Simulation summary

compound	symmetry	case	theory	remark	result
titanium carbide (Ti5C4)	#87	on the lattice of Ti5N4	GGA-PBEsol	-	nearest-neighbor distance averaged over all atoms 2.032 Å; average of the 6 shortest interatomic distances from the C site 2.092 Å
LaMnSb2	P4/nmm	on the lattice of YMnSb2	GGA-PBEsol	-	nearest-neighbor distance averaged over all atoms 2.850 Å; average of the 12 shortest interatomic distances from the La site 3.237 Å
intermetallic Mg5Cd	#38	on the lattice of Mg5In	r²SCAN	-	nearest-neighbor distance averaged over all atoms 3.133 Å; average of the 12 shortest interatomic distances from the Cd site 3.161 Å
AgAs2BiSe6	-	sheet, on the lattice of AgP2BiSe6	GGA-PBEsol	-	nearest-neighbor distance averaged over all atoms 2.436 Å; thickness between the outermost atoms 3.623 Å; average of the 4 shortest interatomic distances from the As site 2.390 Å
intermetallic NiIrCu6	#123	+2% biaxial strain in the (001) plane, other dimensions held	r²SCAN	-	nearest-neighbor distance averaged over all atoms 2.548 Å; shortest Ni nearest-neighbour distance 2.530 Å; maximum first-shell bond length around nickel 2.631 Å
LuMn4Cu3O12	Im-3	on the lattice of LuV4Cu3O12	r²SCAN	-	nearest-neighbor distance averaged over all atoms 1.961 Å; average of the 6 shortest interatomic distances from the Mn site 1.927 Å
calcium zinc tungsten oxide (Ca2ZnWO6)	#87	on the lattice of Sr2ZnWO6	r²SCAN	-	nearest-neighbor distance averaged over all atoms 2.062 Å; average of the 12 shortest interatomic distances from the Ca site 2.830 Å
H4MnO2Cl2	C2/m	+3% uniaxial strain along [001], other dimensions held	r²SCAN	not the ground state	nearest-neighbor distance averaged over all atoms 1.384 Å; shortest H nearest-neighbour distance 0.976 Å; maximum first-shell bond length around hydrogen 0.976 Å
ScInTeS5	#1	on the lattice of InGaTeS5	GGA-PBEsol	-	nearest-neighbor distance averaged over all atoms 2.400 Å; average of the 4 shortest interatomic distances from the Sc site 2.443 Å
iron sulfide (Fe3S4)	#166	on the lattice of Bi3S4	rVV10	-	nearest-neighbor distance averaged over all atoms 2.346 Å; Fe-site bond distance averaged over the first neighbor shell 2.497 Å
silver selenide (Ag2Se3)	#71	on the lattice of Ag2Te3	r²SCAN	-	nearest-neighbor distance averaged over all atoms 2.747 Å; Se-site bond distance averaged over the first neighbor shell 2.951 Å
Mg3Zn3S4Se2	P3m1	+2% uniaxial strain along [1-100], other dimensions held	HSE	-	nearest-neighbor distance averaged over all atoms 2.417 Å; shortest S nearest-neighbour distance 2.356 Å; maximum first-shell bond length around sulfur 2.470 Å
intermetallic YTiVIr2	#119	on the lattice of YTiNbIr2	r²SCAN	-	nearest-neighbor distance averaged over all atoms 2.697 Å; average of the 4 shortest interatomic distances from the V site 2.535 Å
intermetallic CoNiIn12	#139	+1.5% biaxial strain in the (110) plane, other dimensions held	r²SCAN	-	nearest-neighbor distance averaged over all atoms 2.848 Å; shortest In nearest-neighbour distance 2.700 Å; maximum first-shell bond length around indium 3.459 Å
SnZnSSe	#156	+3% biaxial strain in the (0001) plane, other dimensions held	r2SCAN+rVV10	-	nearest-neighbor distance averaged over all atoms 2.520 Å; shortest Se nearest-neighbour distance 2.731 Å; maximum first-shell bond length around selenium 2.733 Å
VAu	P4/mmm	-	r²SCAN	doubtful	nearest-neighbor distance averaged over all atoms 2.724 Å; unit cell dimension a 2.724 Å; c-axis lattice parameter 4.099 Å
tetragonal CaWO4	-	+3% biaxial strain in the (100) plane, other dimensions held	r²SCAN	-	nearest-neighbor distance averaged over all atoms 1.917 Å; shortest O nearest-neighbour distance 1.800 Å; maximum first-shell bond length around oxygen 1.805 Å
magnesium nickel gallium oxide (Mg2NiGaO6)	#146	on the lattice of Mg2PtGaO6	r²SCAN	-	nearest-neighbor distance averaged over all atoms 1.942 Å; average of the 6 shortest interatomic distances from the Ni site 1.921 Å
CoPtPd2Si5	P3m1	+3% uniaxial strain along [0001], other dimensions held	r²SCAN	-	nearest-neighbor distance averaged over all atoms 2.363 Å; shortest Co nearest-neighbour distance 2.178 Å; maximum first-shell bond length around cobalt 2.688 Å
Nb5MoCo4	P4/mmm	-1.5% biaxial strain in the (001) plane, other dimensions held	r²SCAN	-	nearest-neighbor distance averaged over all atoms 2.631 Å; shortest Nb nearest-neighbour distance 2.598 Å; maximum first-shell bond length around niobium 3.148 Å
Hg3ZnS2Se2	P3m1	+1% uniaxial strain along [1-100], other dimensions held	r²SCAN	-	nearest-neighbor distance averaged over all atoms 2.533 Å; shortest Zn nearest-neighbour distance 2.454 Å; maximum first-shell bond length around zinc 2.505 Å
NiAs-type CrS	#194	on the lattice of NbS	GGA-PBEsol	-	nearest-neighbor distance averaged over all atoms 2.499 Å; average of the 6 shortest interatomic distances from the Cr site 2.499 Å
HfTiSSe2Te	#6	+6.75% shear strain between [001] and [010]	r2SCAN+D3(BJ)	doubtful: the cells may differ in a second way, such as a distortion that only some of them made, so their differences needn't come from the stated change	nearest-neighbor distance averaged over all atoms 2.539 Å; shortest Hf nearest-neighbour distance 2.494 Å; maximum first-shell bond length around hafnium 2.875 Å
gold copper iron oxide (AuCuFe2O4)	#187	+2.4% biaxial strain in the (0001) plane, other dimensions held	r²SCAN	-	nearest-neighbor distance averaged over all atoms 1.980 Å; shortest Au nearest-neighbour distance 2.071 Å; maximum first-shell bond length around gold 2.071 Å